Computed values

Calculations on monoclinic Ba3Sr3As2PBr3 [No. 8] (+1.2% biaxial strain in the (010) plane) with PBEsol yield a calculated smallest valence-to-conduction band gap at the same k-point of 1.232 eV.
With v2-sregTM, we obtain for trigonal ScCu2YO4 [No. 164] a calculated smallest valence-to-conduction band gap at the same k-point of 2.479 eV.